First-principles data

At the DFT-LDA level, IrSi (P213, no. 198) shows a calculated ε(lowest unoccupied) − ε(highest occupied) of 0.000 eV.

According to GGA-PBE, a neutral In-on-Al antisite (InAl) (7-fold site) in Cu2InAl3 (Fmm2, no. 42) (36-atom supercell) has a N(E) within ~0.4 eV of E_F of 0.336 states/eV per atom.